DFT results

cubic Cr3N4Ti (space group Pm-3m, #221) was studied in r²SCAN (remark: not the ground state; doubtful: the cell and its end members may not have kept one structure), where its formation energy referenced to the Fm-3m phases of TiN and CrN equals -39.86 meV/atom.
tetragonal CrN2Ti (space group P4/mmm, #123) was studied in WC (remark: doubtful: it includes the strain energy of another functional's geometry), where its formation energy referenced to the Fm-3m phases of TiN and CrN equals -51.92 meV/atom.
cubic CrN4Ti3 (space group Pm-3m, #221) was studied in AM05 (remark: doubtful: it includes the strain energy of another functional's geometry), where its formation energy referenced to the Fm-3m phases of TiN and CrN equals -27.37 meV/atom.